{"formula": "trigonal Pb5SnS5Se", "sg": "P3m1, #156", "case": "bismuth on the tin site (Bi_Sn), 1 in 4", "xc": "r2SCAN+rVV10", "remark": "doubtful: it includes the strain energy of another functional's geometry", "substitution energy [eV]": 0.44}
{"formula": "MAX-phase Nb2GaC", "case": "iron on the gallium site (Fe_Ga), 12.5% Fe", "xc": "rev-vdW-DF2", "remark": "doubtful", "total spin magnetic moment of the cell [μ_B]": 2.326}
{"formula": "B3As2Sb", "sg": "I-4m2", "case": "Se substituting for As, 1 in 10", "xc": "MACE-MPA-0 (machine-learned potential)", "substitution energy [eV]": 0.36}
{"formula": "(100) orthorhombic RbTl2F7 surface", "sg": "Cmmm, #65", "case": "10.3 Å film", "xc": "DFT (PBEsol)", "surface energy γ [J/m^2]": 0.27}
{"formula": "trigonal FeCo3Ni2", "sg": "P3m1, #156", "xc": "EAM (force field)", "lowest optical-branch frequency at the BZ center (negative for an imaginary mode) [cm-1]": 61.98}
{"formula": "Ag3Sn", "case": "(0001) film, about 7 Å thick, with Pb for the outermost Sn", "xc": "DFT (PBEsol)", "mean nearest-neighbour (NN) spacing [angstrom]": 2.920, "thickness between the outermost atoms [angstrom]": 5.281, "dNN between a substituted site and the rest of the film [angstrom]": 2.981}
{"formula": "tetragonal ScZr5Zn4", "sg": "P4/mmm, #123", "xc": "HISS", "density of electronic states g(E) within roughly 0.2 eV on either side of the Fermi level [states/eV per atom]": 0.443}
{"formula": "trigonal Cs2LiCrI6", "sg": "P-3m1, #164", "case": "neutral interstitial oxygen atom (O_i), 30-atom cell", "xc": "DD-r2SCANH", "computed width of the largest electronic gap close to EF [eV]": 2.770, "computed HOMO-LUMO gap [eV]": 2.770, "total spin magnetic moment of the cell [μ_B]": 11, "largest single-site spin moment (m_max) [μ_B]": 3.348}
{"formula": "Y2AuSi2", "sg": "P4/mbm", "xc": "HSE06 hybrid DFT", "density of electronic states g(E) within roughly 0.2 eV on either side of the Fermi level [states/eV per atom]": 0.375}
{"formula": "monoclinic Mg3Be3NiO8", "sg": "C2/m, #12", "xc": "HSE12", "remark": "doubtful: the cell and its end members may not have kept one structure", "formation energy referenced to the Fm-3m phases of Mg6NiO8 and Be6NiO8 [meV/atom]": 117.9}
{"formula": "orthorhombic Sr2Cu2SbAs", "sg": "Imma, #74", "xc": "SevenNet-l3i5 (machine-learned potential)", "ΔHf [eV atom⁻¹]": -0.67}
{"formula": "hexagonal LaBr3", "sg": "P63/m", "case": "(0001) surface, 11.1 Å film", "xc": "r2SCAN meta-GGA", "surface energy γ [J/m^2]": 0.33}